DFT results

r²SCAN+DMFT at 600 K predicts that V4O5 (I4/m) (double counting: following, bands: r2scan, kelvin: 600) has a sensitivity of the electrical resistivity to a factor-of-ten decrease in the assumed scattering rate of 7 %, a DMFT power factor in the paramagnetic state at 600 K of 6.0 μW/(cm K²) and a paramagnetic DMFT electronic thermal conductivity at 600 K of 3.6 W/m-K.

r²SCAN+DMFT at 600 K with a fixed double counting gives Th2Mn6CoNiP24 (R-3) (double counting: fixed, bands: r2scan, kelvin: 600) a sensitivity of the electrical resistivity to a factor-of-ten decrease in the assumed scattering rate of 28 % and a paramagnetic DMFT electronic thermal conductivity at 600 K of 3.3 W/m-K.

r²SCAN+DMFT at 600 K gives SrRuO₃ (Cmcm) a sensitivity of the electrical resistivity to a factor-of-ten decrease in the assumed scattering rate of 10 %, a paramagnetic DMFT electronic thermal conductivity at 600 K of 0.6 W/m-K and a DMFT power factor in the paramagnetic state at 600 K of 0.7 μW/(cm K²).

r²SCAN+DMFT at 600 K predicts that Ni₁₄O₁₅ (C2/m) (double counting: following, bands: r2scan, kelvin: 600) has a sensitivity of the electrical resistivity to a factor-of-ten decrease in the assumed scattering rate of 8 % and a paramagnetic DMFT electronic thermal conductivity at 600 K of 2.2 W/m-K.

r²SCAN+DMFT at 600 K predicts that RuO(OH) (Pmn2₁) (double counting: following, bands: r2scan, kelvin: 600) has a sensitivity of the electrical resistivity to a factor-of-ten decrease in the assumed scattering rate of 40 % and a paramagnetic DMFT electronic thermal conductivity at 600 K of 4.5 W/m-K.

r²SCAN+DMFT at 600 K gives LiNi₆O₇ (C2/m) (double counting: following, bands: r2scan, kelvin: 600) a sensitivity of the electrical resistivity to a factor-of-ten decrease in the assumed scattering rate of 6 % and a paramagnetic DMFT electronic thermal conductivity at 600 K of 2.7 W/m-K.

PBEsol+DMFT at 600 K gives SrSmNiO₄ (I4mm) (double counting: following, bands: pbesol, kelvin: 600) a sensitivity of the electrical resistivity to a factor-of-ten decrease in the assumed scattering rate of 31 %, a DMFT power factor in the paramagnetic state at 600 K of 2.1 μW/(cm K²) and a paramagnetic DMFT electronic thermal conductivity at 600 K of 4.9 W/m-K.

r²SCAN+DMFT at 600 K with a fixed double counting gives Cr₂Co₂Rh₂Ga₇ (R-3m) (double counting: fixed, bands: r2scan, kelvin: 600) a sensitivity of the electrical resistivity to a factor-of-ten decrease in the assumed scattering rate of 15 %, a DMFT power factor in the paramagnetic state at 600 K of 2.1 μW/(cm K²) and a paramagnetic DMFT electronic thermal conductivity at 600 K of 9.8 W/m-K.

r²SCAN+DMFT at 600 K with a fixed double counting predicts that HfCoSn (P-62m) has a sensitivity of the electrical resistivity to a factor-of-ten decrease in the assumed scattering rate of 84 %.

r²SCAN+DMFT at 600 K with J = 1.2 eV and a fixed double counting gives FeTe (P6₃/mmc) (j: 1.2, double counting: fixed, bands: r2scan, kelvin: 600) a sensitivity of the electrical resistivity to a factor-of-ten decrease in the assumed scattering rate of 9 %, a DMFT power factor in the paramagnetic state at 600 K of 0.0 μW/(cm K²) and a paramagnetic DMFT electronic thermal conductivity at 600 K of 8.3 W/m-K.

r²SCAN+DMFT at 600 K with a fixed double counting predicts that LaFeC2 (Amm2) (double counting: fixed, bands: r2scan, kelvin: 600) has a sensitivity of the electrical resistivity to a factor-of-ten decrease in the assumed scattering rate of 67 %.

r²SCAN+DMFT at 600 K with a fixed double counting predicts that Ta₅Fe₆GeSb₄ (R3m) has a sensitivity of the electrical resistivity to a factor-of-ten decrease in the assumed scattering rate of 3 % and a paramagnetic DMFT electronic thermal conductivity at 600 K of 0.2 W/m-K.

r²SCAN+DMFT at 600 K with a fixed double counting predicts that Mn₃Sb (Cmcm) (double counting: fixed, bands: r2scan, kelvin: 600) has a sensitivity of the electrical resistivity to a factor-of-ten decrease in the assumed scattering rate of 0.00 %, a DMFT power factor in the paramagnetic state at 600 K of 0.2 μW/(cm K²) and a paramagnetic DMFT electronic thermal conductivity at 600 K of 5.8 W/m-K.

r²SCAN+DMFT at 600 K with a fixed double counting predicts that Mn₃Al₂Si₄ (Cmcm) (double counting: fixed, bands: r2scan, kelvin: 600) has a sensitivity of the electrical resistivity to a factor-of-ten decrease in the assumed scattering rate of 74 %.

r²SCAN+DMFT at 600 K gives RuVO₄ (P2₁/c) (double counting: following, bands: r2scan, kelvin: 600) a sensitivity of the electrical resistivity to a factor-of-ten decrease in the assumed scattering rate of 56 %.

r²SCAN+DMFT at 600 K with a fixed double counting predicts that Fe8Sn (R-3) (double counting: fixed, bands: r2scan, kelvin: 600) has a sensitivity of the electrical resistivity to a factor-of-ten decrease in the assumed scattering rate of 4 %, a DMFT power factor in the paramagnetic state at 600 K of 0.0 μW/(cm K²) and a paramagnetic DMFT electronic thermal conductivity at 600 K of 12.1 W/m-K.

r²SCAN+DMFT at 600 K with a fixed double counting predicts that antiperovskite Mn₃CuN (Pm-3m) (double counting: fixed, bands: r2scan, kelvin: 600) has a sensitivity of the electrical resistivity to a factor-of-ten decrease in the assumed scattering rate of 1 %, a DMFT power factor in the paramagnetic state at 600 K of 0.0 μW/(cm K²) and a paramagnetic DMFT electronic thermal conductivity at 600 K of 6.5 W/m-K.

r²SCAN+DMFT at 600 K with a fixed double counting predicts that Ta₇Fe₁₇Al₈ (Fm-3m) (double counting: fixed, bands: r2scan, kelvin: 600) has a sensitivity of the electrical resistivity to a factor-of-ten decrease in the assumed scattering rate of 15 %, a DMFT power factor in the paramagnetic state at 600 K of 5.5 μW/(cm K²) and a paramagnetic DMFT electronic thermal conductivity at 600 K of 0.7 W/m-K.

PBEsol+DMFT at 600 K predicts that Fe3O2(O2)3 (R-3m) has a sensitivity of the electrical resistivity to a factor-of-ten decrease in the assumed scattering rate of 6 %, a paramagnetic DMFT electronic thermal conductivity at 600 K of 1.8 W/m-K and a DMFT power factor in the paramagnetic state at 600 K of 0.0 μW/(cm K²).

r²SCAN+DMFT at 600 K gives corundum-type V2O3 (R-3c) (double counting: following, bands: r2scan, kelvin: 600) a sensitivity of the electrical resistivity to a factor-of-ten decrease in the assumed scattering rate of 6 % and a paramagnetic DMFT electronic thermal conductivity at 600 K of 3.5 W/m-K.

r²SCAN+DMFT at 600 K with a fixed double counting gives FeIn (P4/mmm) (double counting: fixed, bands: r2scan, kelvin: 600) a sensitivity of the electrical resistivity to a factor-of-ten decrease in the assumed scattering rate of 3 %, a DMFT power factor in the paramagnetic state at 600 K of 0.3 μW/(cm K²) and a paramagnetic DMFT electronic thermal conductivity at 600 K of 7.4 W/m-K.

r²SCAN+DMFT at 600 K gives Ruddlesden–Popper Sr₃V₂O₇ (double counting: following, bands: r2scan, kelvin: 600) a sensitivity of the electrical resistivity to a factor-of-ten decrease in the assumed scattering rate of 65 %.

r²SCAN+DMFT at 600 K with a fixed double counting gives Fe₂AlGe₂ (P-4c2) (double counting: fixed, bands: r2scan, kelvin: 600) a sensitivity of the electrical resistivity to a factor-of-ten decrease in the assumed scattering rate of 33 % and a paramagnetic DMFT electronic thermal conductivity at 600 K of 5.6 W/m-K.

r²SCAN+DMFT at 600 K with a fixed double counting gives Mg₂Fe₃Si₃N₈ (P-4) (double counting: fixed, bands: r2scan, kelvin: 600) a sensitivity of the electrical resistivity to a factor-of-ten decrease in the assumed scattering rate of 33 % and a paramagnetic DMFT electronic thermal conductivity at 600 K of 0.6 W/m-K.

r²SCAN+DMFT at 600 K with a fixed double counting predicts that V₂Mn₅Co₂Al₃ (I4mm) has a sensitivity of the electrical resistivity to a factor-of-ten decrease in the assumed scattering rate of 26 %, a DMFT power factor in the paramagnetic state at 600 K of 0.7 μW/(cm K²) and a paramagnetic DMFT electronic thermal conductivity at 600 K of 7.0 W/m-K.

r²SCAN+DMFT at 600 K gives MnIrO4 (Cmmm) (double counting: following, bands: r2scan, kelvin: 600) a sensitivity of the electrical resistivity to a factor-of-ten decrease in the assumed scattering rate of 74 %.

r²SCAN+DMFT at 600 K with a fixed double counting gives CrFe₃Si₄ (Im-3m) a sensitivity of the electrical resistivity to a factor-of-ten decrease in the assumed scattering rate of 71 %.

r²SCAN+DMFT at 600 K with a fixed double counting gives Na3Mn6Ga2As6Te2 (P-3m1) (double counting: fixed, bands: r2scan, kelvin: 600) a sensitivity of the electrical resistivity to a factor-of-ten decrease in the assumed scattering rate of 6 %, a DMFT power factor in the paramagnetic state at 600 K of 2.7 μW/(cm K²) and a paramagnetic DMFT electronic thermal conductivity at 600 K of 0.9 W/m-K.

r²SCAN+DMFT at 600 K with a fixed double counting gives Mn₃Te (Cmcm) (double counting: fixed, bands: r2scan, kelvin: 600) a sensitivity of the electrical resistivity to a factor-of-ten decrease in the assumed scattering rate of 1 %, a DMFT power factor in the paramagnetic state at 600 K of 0.1 μW/(cm K²) and a paramagnetic DMFT electronic thermal conductivity at 600 K of 4.8 W/m-K.

r²SCAN+DMFT at 600 K with a fixed double counting predicts that Tl5Fe8Te10 (I4/m) (double counting: fixed, bands: r2scan, kelvin: 600) has a sensitivity of the electrical resistivity to a factor-of-ten decrease in the assumed scattering rate of 0.00 %, a DMFT power factor in the paramagnetic state at 600 K of 2.9 μW/(cm K²) and a paramagnetic DMFT electronic thermal conductivity at 600 K of 2.6 W/m-K.

r²SCAN+DMFT at 600 K with a fixed double counting predicts that Ta₉Fe₂₁Al₁₀ (P4/m) (double counting: fixed, bands: r2scan, kelvin: 600) has a sensitivity of the electrical resistivity to a factor-of-ten decrease in the assumed scattering rate of 1 %, a DMFT power factor in the paramagnetic state at 600 K of 4.2 μW/(cm K²) and a paramagnetic DMFT electronic thermal conductivity at 600 K of 0.6 W/m-K.

PBEsol+DMFT at 600 K with a fixed double counting predicts that CoNiCu2 (P-6m2) (double counting: fixed, bands: pbesol, kelvin: 600) has a sensitivity of the electrical resistivity to a factor-of-ten decrease in the assumed scattering rate of 42 % and a paramagnetic DMFT electronic thermal conductivity at 600 K of 34.3 W/m-K.